GW (G0W0 from r2SCAN) gives LaMoN3 (R3c, #161) a calculated bandgap of 1.82 eV.
DFT (r2SCAN) gives AgBiCdSe3 (Cmcm) an E_f of -0.41 eV/atom.
DFT (r2SCAN) gives MoNi (P4/mmm, #123) a density of 9.95 g cm⁻³, a cohesive energy per atom of 5.09 eV/atom and an electronic DOS g(E_F) of 1.04 per eV per atom.
hybrid DFT (HSE06) predicts that Cl7CsPdTh (Pm, #6) has a calculated E_g^dir of 2.93 eV.